compound & space group & system & theory & cleaving energy [J m-2] \\
\hline
HfTaS2Se2 & #6 & two-dimensional (2D) nanosheet, 2 monolayers & PBE+D3(BJ) & 0.5 \\